free pair of neutral antimony and mercury atoms, lowest-energy state found, classical scattering from the repulsive branch, as a function of c.m. collision energy
functional: scalar-relativistic MP2
remark: not checked against measurements
momentum-transfer cross section at 100 eV: 5.84 Å²
momentum-transfer cross section at 300 eV: 3.90 Å²

an isolated pair of neutral K and Ta atoms, lowest electronic state found, classical scattering by the repulsive part of the potential, by centre-of-mass energy
functional: scalar-relativistic LDA
remark: not checked against measurements
momentum-transfer cross section at 100 eV: 4.25 Å²
momentum-transfer cross section at 300 eV: 2.61 Å²
momentum-transfer cross section at 1000 eV: 1.41 Å²
momentum-transfer cross section at 3000 eV: 0.735 Å²